Simulation summary

La2Mg2Zn15 (R-3m); r²SCAN; real part of the dielectric function at 633 nm -11; optical dielectric constant (imaginary part, 633 nm) 36
CaIn6Sn (P4/mmm); r²SCAN; real part of the dielectric function at 633 nm -31; optical dielectric constant (imaginary part, 633 nm) 22
La3Ni4In4 (Immm); r²SCAN; real part of the dielectric function at 633 nm 1.6; optical dielectric constant (imaginary part, 633 nm) 23
ScZnSn (P6_3/mmc); r²SCAN; real part of the dielectric function at 633 nm -0.70; optical dielectric constant (imaginary part, 633 nm) 20